| Compound | Symmetry | System | Method | Remark | Result |
|---|---|---|---|---|---|
| CrCoAl5 | P4/mmm | - | MVS | - | DOS within ~0.4 eV of EF 0.332 states/eV per atom; spin polarization near EF -2.03 %; highest spin moment of any atom 3.389 μ_B |
| RuY6Sb2 | P-62m | neutral vacancy on the Y sublattice (11-fold site), 27-atom simulation cell | vdW-DF | - | DOS within ~0.4 eV of EF 0.983 states/eV per atom |
| Sn4TaS6Se4 | P3m1 | - | r2SCAN | - | DOS within ~0.4 eV of EF 0.171 states/eV per atom |
| AlFeMnMo | F-43m | Cd replacing Mn, on 1 of 8 sublattice sites | WC | - | DOS within ~0.4 eV of EF 0.594 states/eV per atom |
| V2Nb3HfN6 | P3m1 | Ti replacing Hf, on 1 of 4 sublattice sites | r2SCAN+SOC | - | DOS within ~0.4 eV of EF 0.319 states/eV per atom |
| Ga8Cu3Pd2 | Cmmm | - | r2SCAN+SOC | - | DOS within ~0.4 eV of EF 0.299 states/eV per atom |
| La8As5P | I-4 | neutral La vacancy (3-fold site), 28-atom cell | optB88-vdW | - | DOS within ~0.4 eV of EF 0.751 states/eV per atom |
| Ti5Se4 | I4/m | Hf replacing Ti (7-fold site), on 1 of 15 sublattice sites | optB88-vdW | - | DOS within ~0.4 eV of EF 0.783 states/eV per atom |
| Ta2SnPtSe8 | P3m1 | neutral vacancy on the Ta sublattice (site 2 of 2), 36-atom simulation cell | HSEsol | - | DOS within ~0.4 eV of EF 0.232 states/eV per atom |
| MgCu5 | R32 | neutral Cu vacancy (next to 10 Cu and 2 Mg), 24-atom cell | r2SCAN+D4 | - | DOS within ~0.4 eV of EF 0.318 states/eV per atom |
| AgSrSi | I-4m2 | neutral vacancy on the Sr sublattice (next to 8 Ag and 4 Si), 30-atom simulation cell | HSEsol | - | DOS within ~0.4 eV of EF 0.453 states/eV per atom |
| RhNiP | P31m | Se substituting for P (3-fold site), 1 in 9 | HISS | - | DOS within ~0.4 eV of EF 0.207 states/eV per atom |
| Pt8LaSr3 | Cm | neutral vacancy on the Sr sublattice (next to 3 La, 12 Pt and 1 Sr), 36-atom simulation cell | r2SCAN+D3(BJ)-ATM+SOC | - | DOS within ~0.4 eV of EF 0.556 states/eV per atom |
| Ga2Co2Y | I4/mmm | Ta replacing Y, on 1 of 5 sublattice sites | PBEsol | - | DOS within ~0.4 eV of EF 0.773 states/eV per atom |
| Cu3Ag3Co2 | R-3m | Ni replacing Cu (next to 6 Co and 6 Cu), x_Ni = 16.7% | r2SCAN | - | DOS within ~0.4 eV of EF 0.550 states/eV per atom; spin polarization near EF -51.35 %; highest spin moment of any atom 2.052 μ_B |
| Zr3In2Ga | P4/mmm | - | r2SCAN | - | DOS within ~0.4 eV of EF 0.619 states/eV per atom; isotropic shear modulus μ (Hill approximation) 54.77 GPa; E_VRH 139.8 GPa; elastic stiffness constant C11 171.8 GPa; elastic stiffness constant C12 66.30 GPa; elastic stiffness constant C13 74.74 GPa |
| AgPd3Ca2 | R-3m | - | LAK | - | DOS within ~0.4 eV of EF 0.386 states/eV per atom |
| majindeite (Mo3Mg2O8) | - | Ge replacing O (next to 2 Mg and 2 Mo), on 1 of 16 sublattice sites | HSEsol | doubtful: the cell's symmetry or starting geometry may have kept it from a lower structure | DOS within ~0.4 eV of EF 0.172 states/eV per atom |
| dimanganese boride | I4/mcm | - | LDA | - | DOS within ~0.4 eV of EF 0.994 states/eV per atom |
| MoTiW2Te8 | P-6m2 | neutral Mo-on-Te antisite (site 2 of 4), 36-atom simulation cell | rVV10 | - | DOS within ~0.4 eV of EF 0.371 states/eV per atom |
| GaAlSb2 | C222 | Se substituting for Sb, 1 in 16 | PBEsol | - | DOS within ~0.4 eV of EF 0.383 states/eV per atom |
| Al3Co4Si | R3 | - | HSE06 | - | DOS within ~0.4 eV of EF 0.407 states/eV per atom |
| W3NbSe7Te | P3m1 | I replacing Se (site 4 of 7), on 1 of 21 sublattice sites | GFN1-xTB (tight binding) | - | DOS within ~0.4 eV of EF 0.320 states/eV per atom |
| D03 AlCu3 | - | Li replacing Cu (next to 4 Al and 4 Cu), x_Li = 8.33% | PBEsol | doubtful | DOS within ~0.4 eV of EF 0.294 states/eV per atom |
| Ba2Ag4BiAs3 | P-4m2 | neutral Kr interstitial, 30-atom cell | HSE06 | - | DOS within ~0.4 eV of EF 0.204 states/eV per atom |
| TiAl2 | I41/amd | - | HSE06 | - | DOS within ~0.4 eV of EF 0.325 states/eV per atom |
| Ru2SrP2 | I4/mmm | neutral Ru-on-P antisite, 25-atom simulation cell | r2SCAN+SOC | - | DOS within ~0.4 eV of EF 0.599 states/eV per atom |
| Ga6ZnHf | P4/mmm | neutral Zn-on-Hf antisite, 32-atom simulation cell | r2SCAN | - | DOS within ~0.4 eV of EF 0.365 states/eV per atom |
| B2 nickel monoaluminide | Pm-3m | - | GAM | - | DOS within ~0.4 eV of EF 0.447 states/eV per atom |
| VTi2WO8 | Cmmm | - | PBEsol | not the ground state | DOS within ~0.4 eV of EF 0.493 states/eV per atom; spin polarization near EF 40.69 %; highest spin moment of any atom 1.471 μ_B |
| Pd2YMg | P4/mmm | neutral vacancy on the Mg sublattice, 32-atom simulation cell | HSE06 | - | DOS within ~0.4 eV of EF 0.344 states/eV per atom |
| Zr3Co2Ga4 | P-6 | neutral Co-on-Ga antisite (12-fold site), 27-atom cell | r2SCAN+rVV10 | doubtful: the cells may be in different spin or electronic states, so their differences needn't come from the stated change | DOS within ~0.4 eV of EF 0.473 states/eV per atom |